Computed values

Within r2SCAN, a freestanding (110) thin film (t = 0.61 nm) of AlNi (Pm-3m) (3 atomic layers, with 8.6 H atoms/nm² adsorbed in an ordered layer on the top face, 300 K, current along [1-10]) (remark: not checked against measurements) is found to have a ballistic-limit G/W (chemical potential shift Δμ = -0.2 eV) of 5.21 G₀/nm, a ballistic-limit G/W (chemical potential shift Δμ = -0.1 eV) of 5.55 G₀/nm, a ballistic-limit G/W (chemical potential shift Δμ = +0.1 eV) of 6.27 G₀/nm and a ballistic-limit G/W (chemical potential shift Δμ = +0.2 eV) of 6.19 G₀/nm.

Within r²SCAN ΔSCF, a metal with a share of the trapped electrons at an O vacancy holding one H (charge -1; with two electrons trapped on metals) in amorphous ternary oxide containing indium and zinc in a mole ratio of 1 to 1 (remark: not checked against measurements; a learned potential made the glass; without the cell's charged background, about 0.2 eV higher per unit of positive charge; most sites may ionize in a larger cell; some sites aren't minima in HSE06; most sites are probably less stable than at charge +1) is found to have an In 3d BE shift vs. the defect-free film's In mean (average of 8 In sites) of -0.31 eV, an In 3d binding energy minus its mean value in the defect-free film (minimum over 8 In sites) of -0.57 eV and an In 3d core-level binding energy shift relative to the In average in the defect-free film (maximum over 8 sites where the atom is In) of -0.01 eV.

Within harmonic transition-state theory on optB88-vdW//rev-vdW-DF2, the reaction SiH2N(CH3)2* → N(CH3)2* + SiH2* on Si-terminated IrSi(011) (axes b < a < c) (remark: the same calculation in rev-vdW-DF2 missed its lab check on barriers) is found to have a log10(kf/s⁻¹) at 200 °C of 8.1, a log10(kf/s⁻¹) at 300 °C of 9.1, a log10(kf/s⁻¹) at 400 °C of 9.7 and a 300 °C reverse rate constant per site at unit coverages, log10(k/s⁻¹) of 10.1.

Within LAK on r²SCAN geometries, Ga-doped In2O3 (Ia-3, 4.8×10²⁰ cm⁻³, 1.56% of In sites substituted) (periodic array of neutral dopants, site beside 6 O, at the undoped r2SCAN lattice, site symmetry -3, no spin-orbit coupling) (remark: not checked against measurements; another form is close in energy, and other methods may prefer it) is found to have a folding-corrected conduction band slope dE/dk relative to the undoped band's, at the energy one electron per dopant would fill up to of 1, a fraction of spectral weight remaining in the unfolded conduction band at the one-electron-per-dopant filling level of 100 %, a Ga-derived fraction of the conduction band (CB) at the nominal Fermi level for one electron per impurity of 0.7 % and a projected weight of the undoped conduction band on the atom to be replaced, at the level one electron per dopant would reach of 1.0 %.